Computed values

| Compound | Symmetry | System | Method | Remark | Vacuum work function [eV] | experimental value |
|---|---|---|---|---|---|---|
| platinum cobalt oxide (PtCoO2) | R-3m | (11-20) facet, 4.3 Å thin film | r2SCAN+rVV10 | - | 4.8 | - |
| LiBi2 intermetallic | Cmcm | (0 1 0) facet, 15.3 Å thin film | rVV10 | - | 4.1 | - |
| iridium palladium nickel germanide (IrPd2NiGe2) | P-4m2 | (0 0 1) facet, 19.3 Å thin film | PBE | - | 4.7 | - |
| BaSi2 (barium silicide) | P6/mmm | (11-20) facet, 12.3 Å thin film | r2SCAN+SOC | - | 3.0 | - |
| molybdenum rhenium sulfide (MoReS4) | - | isolated sheet, +1.6% in-plane biaxial strain | PBE | - | 4.4 | - |
| yttrium molybdenum selenide (YMoSe3) | P3m1 | isolated sheet, 2L | PBE+rVV10L | doubtful | 6.0 | - |
| damiaoite (In2Pt) | - | (1 1 1) facet, 14.7 Å thin film | PBEsol | - | 4.2 | - |
| CoNiSi4 | P4/mmm | (101) surface, 12.3 Å film | PBE+rVV10L | - | 5.0 | - |
| NiZn | - | (110) film, about 8 Å thick, with Hg for the outermost Zn | PBEsol | - | 4.7 | - |
| GeSbTi | - | (100)-cut slab, ~7 Å thick, outermost Sb replaced by Lu | PBE | - | 3.3 | - |
| In2Sb2Se3Te3 | Cm | isolated sheet, 2L | LDA | - | 5.4 | - |
| C (carbon) | R-3m | isolated sheet, 2L | vdW-DF-cx | - | 4.4 | C (graphene): work function 4.5 eV (monolayer, pristine, undoped) |
| CoCuAl2 intermetallic | Pmc21 | (0 1 0) facet, 5.1 Å thin film | vdW-DF-C09 | - | 4.4 | - |
| In (indium metal) | - | (001)-cut slab, ~7 Å thick, outermost In replaced by Sn | PBE | doubtful | 3.8 | - |
| alpha-elemental iron | - | (0 0 1) facet, 15.6 Å thin film | PBE | - | 3.9 | work function 4.4 eV ((001) face, approximate value) |
| TiTaC2 | R-3m | (10-10) surface, 5.4 Å film | PBEsol | - | 4.3 | - |
| InGaBi2 intermetallic | - | (001)-cut slab, ~15 Å thick, outermost Bi replaced by Sb | PBEsol | - | 4.8 | - |
| Co | Fm-3m | (111) surface, 10.0 Å film | PBEsol | - | 5.2 | Co (fcc, Fm-3m): work function 5 eV |
| CoRu intermetallic | - | (001)-cut slab, ~12 Å thick | PBEsol | - | 5.1 | - |
| tantalum niobium germanide (Ta2NbGe6) | C222 | (0 0 1) facet, 20.3 Å thin film | SCAN | - | 4.4 | - |
| titanium tin selenide (TiSnSe4) | C2/m | isolated sheet, 2L | LDA | - | 5.9 | - |
| Sn2CGe | P63mc | (10-10) surface, 6.8 Å film | PBEsol | - | 4.4 | - |
| TaWMo2 intermetallic | Cmm2 | (0 1 0) facet, 9.1 Å thin film | r2SCAN+SOC | - | 4.7 | - |
| Cu2Ni3Sn2 intermetallic | C2/m | (0 0 1) facet, 9.7 Å thin film | LDA | - | 4.3 | - |